compound & system & theory & remark & result \\
\hline
amorphous phase of In-Ga-Zn-O with 1:2:1 cation stoichiometry & O atom (bonded to 1 In, 1 Ga and 1 Zn; 2.54 Å from the defect) at interstitial H (charge -1; as H on metal; nearest metals Zn at 1.6 Å, Ga at 1.9 Å, Ga at 3.0 Å, Ga at 3.1 Å and Ga at 3.2 Å) & r2SCAN meta-GGA & such values missed their lab check; a learned potential made the glass; usually not the lowest form at this charge & nuclear quadrupole coupling constant C_Q of ¹⁷O 4.90 MHz; electric-field-gradient (EFG) asymmetry η 0.41 \\
amorphous phase of In-Ga-Zn-O with 2:3:1 cation stoichiometry & O atom (bonded to 2 Ga and 1 Zn at 1.80 to 2.37 Å), defect-free, melt-quenched sample 3 & HSE06 on r2SCAN geometries & such values missed their lab check; a learned potential made the glass; the sign means little, as η is near 1 & nuclear quadrupole coupling constant C_Q of ¹⁷O -3.78 MHz \\